Compound & Case & Functional & Remark & Result \\
\hline
orthorhombic Pmc2₁ MgZnO$_2$ with Ge at 1.3×10²¹ cm⁻³ on 6.25% of Mg sites & ordered alloy, periodic dopants in charge state q = 0, undoped lattice parameters from r2SCAN, w/o SOC & HSE06 on r²SCAN geometries & not checked against measurements; the valence band edge is ill-defined & computed second in-gap impurity band from the bottom, centroid E − E$_{VBM}$ 1.87 eV; computed bottom of impurity band 2 in the band gap, counted from lowest, above the valence-band edge 1.73 eV; computed E$_{top}$ of the second-lowest in-gap impurity band − E$_{VBM}$ 1.90 eV; occupation of the second-lowest in-gap impurity band 100 %; share on Ge of the second-lowest impurity band in the gap 34 %; Ge-neighbor weight of the next-to-lowest impurity band in the gap 51 % \\
2H-MoTe2 (P63/mmc) with N on 6.25% of the Te sites (1.6×10²¹ cm⁻³) & bulk layered crystal, periodic array of neutral dopants, at the undoped r2SCAN+rVV10 lattice, no spin-orbit coupling & LAK on r²SCAN+rVV10 geometries & not checked against measurements & computed second in-gap impurity band from the bottom, centroid E − E$_{VBM}$ 1.18 eV; computed bottom of impurity band 2 in the band gap, counted from lowest, above the valence-band edge 0.87 eV; computed E$_{top}$ of the second-lowest in-gap impurity band − E$_{VBM}$ 1.34 eV; occupation of the second-lowest in-gap impurity band 0.0 %; share on N of the second-lowest impurity band in the gap 0.0 %; N-neighbor weight of the next-to-lowest impurity band in the gap 78 % \\